Compound	Space group	System	Method	Remark	Result
Fe3Ge	Pm-3m, #221	Cu_Ge defect, 1 out of 8	r²SCAN+rVV10	-	DOS near EF (about ±0.4 eV) 0.477 states/eV per atom; degree of spin polarisation around EF -8.67 %; maximum local spin moment 2.682 Bohr magnetons
Sc8AlInSe2S4	C2/m, #12	-	HISS	-	DOS near EF (about ±0.4 eV) 0.318 states/eV per atom; energy of mixing ΔE_mix (reference states: Sc4InSeS2 and Sc4AlSeS2, both in space group P2/m) 2.620 meV/atom
HfZrN2	P-6m2	-	DFT (LDA)	-	DOS near EF (about ±0.4 eV) 0.258 states/eV per atom
Ca2HfIr3	P6_3/mmc, #194	-	DFT-PBEsol	-	DOS near EF (about ±0.4 eV) 0.657 states/eV per atom; shear modulus (VRH average) 52.31 GPa; Young's modulus (Voigt–Reuss–Hill average) 140.2 GPa; elastic stiffness coefficient c11 241.5 GPa; elastic stiffness coefficient c12 94.69 GPa; elastic stiffness coefficient c13 96.52 GPa
SrAu3Zn2	P6/mmm, #191	Li_Zn defect, 25% Li substitution	r²SCAN+SOC	doubtful	DOS near EF (about ±0.4 eV) 0.349 states/eV per atom
Ag2Cu2Al	P3m1	Au substituting for Cu (site 4 of 4), 25% Au	MS-B86bl	-	DOS near EF (about ±0.4 eV) 0.288 states/eV per atom
FeGa5	I4/mcm, #140	In_Ga defect (2-fold site), 1 out of 20	DFT-r2SCAN	-	DOS near EF (about ±0.4 eV) 0.399 states/eV per atom
Sc2IrRu3As4	C222, #21	-	DFT-PBEsol	-	DOS near EF (about ±0.4 eV) 0.463 states/eV per atom
NbW3S2Se6	Imm2, #44	-	BEEF-vdW	-	DOS near EF (about ±0.4 eV) 0.355 states/eV per atom
Ta5NbN3	R3, #146	Ti_Ta defect (site 3 of 3), 1 out of 20	HSE03	-	DOS near EF (about ±0.4 eV) 0.359 states/eV per atom
HfNbCN	P3m1	neutral Nb vacancy (next to 3 C and 3 N), 32-atom cell	BEEF-vdW	-	DOS near EF (about ±0.4 eV) 0.325 states/eV per atom
Nb2PtSi2	P4/mbm, #127	-	DFT (LDA)	-	DOS near EF (about ±0.4 eV) 0.562 states/eV per atom